Calculated properties

According to DFT (r2SCAN), Fe on Si's site in α-quartz SiO2 (P3221) (net spin 5 μB at charge -1 and 4 μB at charge -2) (remark: such energies were too low in their lab check) has a vertical photoionization energy (electron release from charge -2) of 1.33 eV and a vertical emission energy if radiative (hole capture at charge -2) of 5.28 eV.